According to r²SCAN, monoclinic Al2Cu2SiGeSe8 (space group #5) has a formation energy per atom of -0.61 eV per atom.